compound  system  functional  remark  d_min(Y–X), X = any neighbouring atom [angstrom]
an extra Y atom in porous organosilicate glass (SiCOH) with two methyl groups to three Si  charge +1, mean over cells' lowest sites  r²SCAN  this method missed its lab check; the glass is a bond-switching model  2.04